First-principles data

## tetragonal CrSeBr (chromium selenide bromide) in P42/mmc
hybrid DFT (HSE06) results
calculated band gap: 1.0 eV